First-principles data

Task: estimate the r2SCAN+D3(BJ) result for a neutral Ir-on-Hf antisite in hafnium iridium boride HfIr3B4 [P63/m, hexagonal] (32 atoms per supercell).
Answer: DOS within ~0.4 eV of EF 0.240 states/eV per atom

Task: estimate the GGA-PBEsol result for Sn substituting for Ga in TaMn2Ga [P4/mmm] (1 in 8).
Answer: substitution energy 0.8 eV

Q: What does GGA-PBEsol give for Al2InPSb2 [P3m1, trigonal] (remark: without LO-TO splitting)?
A: The highest Γ-point phonon frequency is 337 cm⁻¹.

Task: estimate the r²SCAN result for the (001) Al2Ge2O7 surface [C2/c, monoclinic] (9.1 Å thick).
Answer: electron affinity χ 4.1 eV

Q: What does HSE06 give for AgCuHgSiS4 [I-4]?
A: The computed largest gap near EF is 1.469 eV and the computed energy separation between the highest filled and lowest empty states is 1.469 eV.

Task: estimate the HSE06 result for the (100) surface of EuFeO3 [Pnma] (10.7 Å film) (remark: not the ground state; doubtful: it includes the strain energy of another functional's geometry).
Answer: surface formation energy 0.8 J/m2

Q: What does HSE06 give for the (101) intermetallic La4YSn3 surface [I4/mcm, tetragonal] (11.1 Å thick) (remark: doubtful: it includes the strain energy of another functional's geometry)?
A: The surface formation energy is 0.9 J/m2.

Q: What does HISS give for Au replacing Cu in intermetallic Sr3Ni4Cu4 [I-42m, tetragonal] (1/12 substitution)?
A: The DOS within ~0.4 eV of EF is 0.202 states/eV per atom.

Q: What does HSE06 give for Ti replacing vanadium in gurimite (barium orthovanadate) (1/4 substitution) (remark: doubtful: the cells may differ in a second way, such as a distortion that only some of them made, so their differences needn't come from the stated change)?
A: The computed largest gap near EF is 4.630 eV and the computed energy separation between the highest filled and lowest empty states is 0.000 eV.
Measurements on undoped Ba3V2O8 (rhombohedral, R-3m) find an optical gap of 4.0 eV (fundamental absorption boundary, optical absorption).

Task: estimate the LDA result for the (100) facet of strontium scandium bismuth sulfide Sr2Sc2Bi2S [I4/mmm, tetragonal] (7.3 Å thick).
Answer: DOS within ~0.2 eV of EF 0.839 states/eV per atom

Task: estimate the HSE06 result for P replacing N (site 3 of 5) in yttrium scandium indium nitride Y2Sc3In3N8 [C2/m, monoclinic] (1/16 substitution).
Answer: computed largest gap near EF 1.776 eV and computed energy separation between the highest filled and lowest empty states 1.776 eV

Task: estimate the OFR2 result for NiAu2Zn3 [P4/mmm].
Answer: DOS within ~0.2 eV of EF 0.353 states/eV per atom

Task: estimate the GGA-PBEsol result for the (11-20) surface of Hf4SbAsP2 [P-6m2] (7.4 Å film).
Answer: work function 4.1 eV

Task: estimate the rVV10 result for Br replacing Te (site 1 of 4) in MoTaSe2Te2 [P3m1, trigonal] (1/12 substitution).
Answer: lattice constant a 3.542 Å, cell parameter along the c axis 27.02 Å, ⟨dNN⟩ (dopant site, 3-fold coordination) 2.666 Å and atomic volume change ΔΩ/Ω0 -0.876 %

Task: estimate the LDA result for the (110) intermetallic Rh5InAl4 surface [P4/mmm, tetragonal] (8.4 Å thick).
Answer: DOS within ~0.2 eV of EF 0.457 states/eV per atom

Q: What does GGA-PBEsol give for the (010) intermetallic Mg2Cu surface [Fddd, orthorhombic] (8.9 Å thick)?
A: The computed band-gap energy is 0.0 eV.
Experiment gives bulk Mg2Cu (Fddd) a band gap of 0 eV (metallic, no gap).

Q: What does vdW-DF-C09 give for a neutral Ti-on-Ta antisite in Ti6TaAlC4 [P-6m2] (48-atom cell)?
A: The DOS within ~0.4 eV of EF is 0.476 states/eV per atom.

Task: estimate the r²SCAN result for Cd substituting for Ga (site 1 of 4) in In4Ga4SSe7 [Cm] (1 in 8) (remark: doubtful: it includes the strain energy of another functional's geometry).
Answer: substitution energy 0.8 eV

Task: estimate the r²SCAN result for the (001) intermetallic Zr2NiCu surface [P21/m, monoclinic] (5.9 Å thick).
Answer: work function 3.1 eV

Q: What does r²SCAN give for the (11-20) Hf4C2AsS surface [P-6m2, hexagonal] (6.7 Å thick)?
A: The surface formation energy is 2.4 J/m2.

Q: What does PBEsol+DMFT give for intermetallic RuCo4InGa2 [I4/mmm, tetragonal]?
A: The largest long-lived d-shell local moment in the paramagnetic state is 0.392 Bohr magnetons, the largest unscreened (instantaneous) d-shell local moment is 1.577 Bohr magnetons and the m*/m_band is 1.595.

Q: What does PET-OMat-S (machine-learned potential) give for Zn substituting for In (site 4 of 4) in AuAgIn [P3m1] (1 in 16)?
A: The substitution energy is -0.1 eV.

Task: estimate the PET-MAD-S 1.6 (machine-learned potential) result for the cesium gold fluoride CsAu2F7 [C2/c, monoclinic].
Answer: mean atomic volume 19 Å^3/atom

Q: What does GGA-PBEsol give for intermetallic Co4Ni3Pt2Cu [Cm, monoclinic]?
A: The net magnetization is 0.9 μB/atom.